Computed values

We ran mBJ on Sn2HfSiO8 in C2/m and found that its CBM effective mass is 0.38 m0.
When cooperite (PtS) (+1.5% shear, axes [110] and [001]) is calculated with GGA-PBEsol, the lowest zone-centre optic mode frequency (negative when imaginary) is 107.7 1/cm.
When NaRhS₂ in R3̄m is calculated with BLYP (remark: doubtful: it includes the strain energy of another functional's geometry), the formation energy is -0.83 eV atom⁻¹.
When SiSn in Iba2 is calculated with GGA-PBEsol (remark: doubtful; metallic, and in good metals electrons carry most of the heat; the lattice part leaves out scattering by electrons, so may be too high), the isotopically pure lattice thermal conductivity κ_pure at 300 K, averaged over x, y and z is 2.153 W/m-K.
We ran r2SCAN+D4 on Hg₃SeTe₂ in P6₃mc and found that its formation energy is -0.17 eV atom⁻¹.
When Al3As2Sb in I-4m2 (-1.5% biaxial strain in the (001) plane) is calculated with r²SCAN, the lattice parameter along the a axis is 4.074 Å, the c is 17.76 Å, the density is 3.971 g cm⁻³, the average nearest-neighbour interatomic distance is 2.496 Å, the minimum first-shell coordination distance d_min of Al is 2.471 Å and the maximum distance from Al to its first-shell neighbors is 2.614 Å.
When LaCuMnGe₂ in I4̄m2 is calculated with HSE06 (remark: doubtful; without LO-TO splitting), the highest optical phonon frequency at Γ is 239 1/cm.
When Ga₃Al₃TeSe₂S₃ in P31m (under biaxial strain of +1% in the (0001) plane) is calculated with r2SCAN+D3(BJ), the mean atomic volume is 24.6 Å3/atom.
When NbIrNiZn in I4̄m2 is calculated with GGA-PBEsol (remark: doubtful: two programs disagree under PBEsol), the ρ × λ parallel to the c axis is 51.27 10⁻¹⁶ Ω m².
When CaPtF in R3̄m is calculated with PET-MAD-S 1.6 (machine-learned potential), the elastic stiffness coefficient c44 is 15.24 GPa, the VRH Poisson's ratio is 0.412, the polycrystalline P-wave velocity is 3.995 km s⁻¹, the vt (polycrystal) is 1.547 km s⁻¹ and the elastic Debye temperature θD is 195.6 K.
We ran GAM on In₆PSb₅ in C222 (+6.75% shear, axes [100] and [010]) (remark: without LO-TO splitting) and found that its highest optical phonon frequency at Γ is 259 1/cm.
When AgCr₄NiS₈ in F4̄3m (constrained to the AgCr₄NiSe₈ lattice) is calculated with LDA (remark: doubtful), the net magnetic moment μ is 0.65 μB/atom.
When KNaAl₂Si₂ in P4mm is calculated with r²SCAN, the lattice parameter along the a axis is 4.164 Å, the c is 8.078 Å, the density is 2.042 g cm⁻³ and the average nearest-neighbour interatomic distance is 2.781 Å.
We ran vdW-DF-C09 on InGa2AlSb4 in C2/m and found that its mean atomic volume is 25.2 Å3/atom.
We ran r²SCAN on MgRh₅ in P6̄2m (under biaxial strain of +2% in the (0001) plane) and found that its lattice parameter along the a axis is 4.812 Å, its c is 4.321 Å, its density is 10.33 g cm⁻³, its average nearest-neighbour interatomic distance is 2.683 Å, its minimum first-shell coordination distance d_min of Rh is 2.674 Å and its maximum distance from Rh to its first-shell neighbors is 2.877 Å.
We ran TASK on Li2Mg2SbP in P4mm and found that its CBM effective mass is 0.71 m0.